At the r²SCAN-L level, Al4SiSr2Zn3 (P-4m2) shows a density of states within about 0.4 eV of the Fermi level of 0.318 states/eV per atom.
At the DFT-r2SCAN level, a neutral Pt vacancy (site 3 of 5) in Ti3MnPt12 (P4/mmm) (32-atom cell) shows a density of states within about 0.4 eV of the Fermi level of 0.472 states/eV per atom, a spin polarisation near the Fermi level of 8.31 %, a net spin moment of the cell of 9.902 μB and a largest spin moment on one atom of 4.305 μB.
According to r²SCAN+D3(BJ)-ATM, BaS8Ti4 (R-3m) has a density of states within about 0.4 eV of the Fermi level of 0.521 states/eV per atom.
According to HSEsol, Pb substituting for Sb (Pb_Sb) in GaSb3Te4Y8 (R-3m) (1 out of 6) has a density of states within about 0.4 eV of the Fermi level of 0.232 states/eV per atom.
At the SOGGA11 level, Cd substituting for In (Cd_In) (site 2 of 2) in InZr3 (P63/mmc) (1 out of 8) shows a density of states within about 0.4 eV of the Fermi level of 0.993 states/eV per atom.
At the r²SCAN+rVV10 level, a neutral La-site vacancy (V_La) in LaNi4Sc (F-43m) (supercell of 24 atoms) shows a density of states within about 0.4 eV of the Fermi level of 0.780 states/eV per atom.
At the OFR2 level, In substituting for Sn (In_Sn) in PPd5Sn (P4/mmm) (1 out of 4) shows a density of states within about 0.4 eV of the Fermi level of 0.362 states/eV per atom.
According to DFT-PBEsol, Pd9Y2Zr (P4/mmm) has a density of states within about 0.4 eV of the Fermi level of 0.444 states/eV per atom.
At the DFT-HSE06 level, a neutral Sr-site vacancy (V_Sr) (site 1 of 2) in HfNb2O9Sr3 (P4/mmm) (supercell of 30 atoms) shows a density of states within about 0.4 eV of the Fermi level of 0.162 states/eV per atom.
At the DFT (LDA) level, C2TaZr (P3m1) shows a density of states within about 0.4 eV of the Fermi level of 0.271 states/eV per atom.
According to DFT-HSE06, CuFe2Ge2 (Pmma) has a density of states within about 0.4 eV of the Fermi level of 0.281 states/eV per atom, a spin polarisation near the Fermi level of -16.33 % and a largest spin moment on one atom of 2.727 μB.
According to HISS, vanadium substituting for Nb in niobium digermanide (P3212) (1 out of 9) has a density of states within about 0.4 eV of the Fermi level of 0.277 states/eV per atom.
At the DFT-PBEsol level, Au substituting for Pt (Au_Pt) in AlCuIrPt (F-43m) (1 out of 8) shows a density of states within about 0.4 eV of the Fermi level of 0.374 states/eV per atom.
According to vdW-DF2, Cl substituting for Se (Cl_Se) (4-fold site) in Se4Ti3 (P63/m) (1 out of 16) has a density of states within about 0.4 eV of the Fermi level of 0.695 states/eV per atom.
At the HISS level, Mn substituting for Co (Mn_Co) (site 1 of 2) in CoMg (Fd-3m) (1 out of 12) shows a density of states within about 0.4 eV of the Fermi level of 0.324 states/eV per atom, a spin polarisation near the Fermi level of -10.04 % and a largest spin moment on one atom of 4.332 μB.
At the DFT-PBEsol level, Al2GaGeRhSc3Sn (Pm) shows a density of states within about 0.4 eV of the Fermi level of 0.367 states/eV per atom, a shear modulus (Hill average) of 68.06 GPa, a Young's modulus (Hill average) of 167.5 GPa, a highest zone-centre vibration of the computed cell of 357.2 cm⁻¹, an energy of mixing from Sc3RhGaAl2Ge2 and Sc3RhGaAl2Sn2 in the Amm2 structure of 7.826 meV/atom and a Poisson's ratio (Hill average) of 0.230.
At the DFT-HSE06 level, a neutral Ca-on-Zn antisite (Ca_Zn) in ordered Sr0.5Ca0.5ZnSi (P-3m1) (supercell of 24 atoms) (remark: doubtful: the average over energy may be far from the value at the Fermi level itself, and can even change the other way) shows a density of states within about 0.4 eV of the Fermi level of 0.176 states/eV per atom.
According to DFT-HSE06, Ca substituting for vanadium (Ca_V) in A15 PdV3 (4.17% Ca doping) has a density of states within about 0.4 eV of the Fermi level of 0.784 states/eV per atom.
According to DFT-r2SCAN, Pt substituting for Cu (next to 2 Cu and 4 Zn) in Ba2Cu4Zn5 (C2/m) (8.33% Pt) has a density of states within about 0.4 eV of the Fermi level of 0.437 states/eV per atom.
According to DFT-HSE06, neutral N at an interstitial site (N_i) in CoHf2V3 (R-3m) (supercell of 24 atoms) has a density of states within about 0.4 eV of the Fermi level of 0.583 states/eV per atom.
At the TM level, Ni substituting for Rh (Ni_Rh) in In2IrRh (P4/mmm) (1 out of 8) shows a density of states within about 0.4 eV of the Fermi level of 0.452 states/eV per atom.
According to r²SCAN+SOC, a neutral Pt-site vacancy (V_Pt) (site 2 of 4) in Mg2Pt9Sb (P4/mmm) (supercell of 24 atoms) has a density of states within about 0.4 eV of the Fermi level of 0.573 states/eV per atom.
According to DFT-r2SCAN, Ca substituting for Zr (Ca_Zr) (8-fold site) in Mn5Si3-type Si3Zr5 (P63/mcm) (10% Ca doping) has a density of states within about 0.4 eV of the Fermi level of 0.532 states/eV per atom.
According to r²SCAN+D3(BJ)-ATM, a neutral Zr-site vacancy (V_Zr) in Hf2S10TaZr2 (P-3m1) (supercell of 45 atoms) has a density of states within about 0.4 eV of the Fermi level of 0.365 states/eV per atom.
At the r²SCAN-L level, Ag2Al7La3 (R-3m) shows a density of states within about 0.4 eV of the Fermi level of 0.412 states/eV per atom.
At the r²SCAN+rVV10 level, Al9NiPt5 (P3m1) shows a density of states within about 0.4 eV of the Fermi level of 0.190 states/eV per atom.
At the DFT-HSE06 level, Cu substituting for Pt in SrPt2GaAl (I-4m2) (1 in 10) shows a density of states within about 0.4 eV of the Fermi level of 0.387 states/eV per atom.
According to DFT-PBEsol, Ru substituting for W (Ru_W) in Rh3W (P63/mmc) (1 out of 6) has a density of states within about 0.4 eV of the Fermi level of 0.873 states/eV per atom.
At the MS-PBEl level, a neutral C-site vacancy (V_C) (next to 3 Hf and 3 Sc) in C2HfS2Sc3 (P3m1) (supercell of 32 atoms) shows a density of states within about 0.4 eV of the Fermi level of 0.276 states/eV per atom.
According to HISS, LuAuIn (P31m) has a density of states within about 0.4 eV of the Fermi level of 0.238 states/eV per atom.
At the GAM level, Cr3Rh4 (C2/m) shows a density of states within about 0.4 eV of the Fermi level of 1.282 states/eV per atom.
At the DFT-PBEsol level, a nanosheet of HfS4Sb shows a density of states within about 0.4 eV of the Fermi level of 0.255 states/eV per atom.